First-principles data

formula, space group, case, functional, remark, result
ZrAl, Cmcm, Cl substituting for Zr in an off-center position, PBEsol, not checked against measurements, "formation energy relative to that of Cl's most stable site (extreme Zr-rich limit, where a native defect costs no energy) 2.88 eV; formation energy relative to that of Cl's most stable site (extreme Al-rich limit, where a native defect costs no energy) 0.62 eV; formation energy relative to that of Cl's most stable site (chemical potentials midway between their two extremes) 1.75 eV"
cleavage of the Ge–Si bond by aqueous OH⁻ in the Ge(GeH₃)(SiH₃)(OH)-SiH₃ cluster model of SiGe, -, "plus 3 explicit H2O, etchant conc. 1 M, proceeding associatively", r²SCAN-D4/SMD//B3LYP-D4, this method missed its lab check; ωB97M-V's barriers for Ge and SiGe are far above those from measured etch rates, "Gibbs energy barrier at 25 °C (largest rise from the reactants or any minimum reached first) 82.7 kJ/mol; log10 of the Eyring rate per bond in s⁻¹ (25 °C, 1 mol/L of etchant) -1.7"